DFT results

Compound	System	Functional	Remark	Ionization potential (IP) [eV]
CdSn<sub>3</sub>O<sub>4</sub>	2D form	PW91	doubtful	5.12
AlSe	2D form, lattice parameters set to GaSe values	DFT-PBEsol	-	5.86
In<sub>3</sub>GaSe<sub>3</sub>S	2D form	revPBE+D3(BJ)	-	5.98
VS<sub>2</sub>	2D form, strained +3% along both in-plane axes	PBEsol+U	-	6.70
Mo<sub>3</sub>S<sub>4</sub>Se<sub>2</sub>	2D form, strained -1% along both in-plane axes	HSE06@PBE	doubtful	6.08
WMoO<sub>6</sub>	2D form	DFT (r2SCAN)	doubtful	8.17
WS<sub>2</sub>	2D form, uniaxial ΔL/L<sub>0</sub> = +1.6% along the in-plane direction orthogonal to a shortest lattice vector	DFT-PBEsol	-	5.76
GaAsP<sub>2</sub>	2D form, uniaxial strain of +1.5% parallel to the shortest primitive vector, no Poisson relaxation	WC	doubtful	5.64
SnSSe	sheet	DFT-PBEsol	doubtful	5.88
GaSbSe<sub>3</sub>	2D form	DFT-PBEsol	doubtful	4.97
CdMg3O4	sheet	DFT-PBEsol	doubtful	4.93
W3MoTe8	sheet	DFT (r2SCAN)	-	4.92
GeSb2Se2Te2	sheet, +1.5% biaxial strain in its plane	DFT-PBE	doubtful	5.84
Mo2SSe3	sheet	DFT-PBE	doubtful	5.64
Sb<sub>2</sub>SeTe<sub>2</sub>	2D form	DFT-PBEsol	doubtful	5.46
YLuCl<sub>6</sub>	2D form	DFT-PBE	-	8.33
InSb<sub>3</sub>Se<sub>6</sub>	2D form	HSE06@PBE	doubtful	5.43
ZrSSe	sheet	DFT (LDA)	-	5.96
Al<sub>6</sub>Se<sub>5</sub>S	2D form	PBE+D2	-	5.94
MnBi2Te4	sheet, +6% biaxial strain in its plane	DFT-PBE	-	4.98
ScBiSb<sub>2</sub>Te<sub>6</sub>	2D form	DFT (r2SCAN)	doubtful	5.63
MoSSe	2D form	HSE06@PBE	-	5.69
WO<sub>2</sub>	2D form	PBE0@PBE	-	7.01
Bi<sub>2</sub>Te<sub>3</sub>	2D form	r2SCAN+SOC	-	5.50
GaSbSe2Te	sheet	DFT (LDA)	doubtful	5.13
GeSb<sub>2</sub>S<sub>4</sub>	2D form	DFT (LDA)	doubtful	6.03
BiInSeTe<sub>2</sub>	2D form	DFT-PBE	-	5.37
CuCl<sub>2</sub>	2D form, uniaxial ΔL/L<sub>0</sub> = -1.5% along the in-plane direction orthogonal to a shortest lattice vector	DFT-PBE	doubtful	6.61
InSbSe<sub>3</sub>	2D form, lattice parameters set to BiSbSe<sub>3</sub> values	DFT (LDA)	doubtful	5.98
In<sub>4</sub>Ga<sub>2</sub>Se<sub>5</sub>S	2D form, strained +1.5% along both in-plane axes	DFT-PBE	doubtful	5.91
WAsBr	2D form, strained +1% along both in-plane axes	rev-vdW-DF2	doubtful	5.81
Sn<sub>2</sub>SeTe	2D form	DFT-PBE	doubtful: the k-points may have missed a band edge, or a crossing of bands	4.22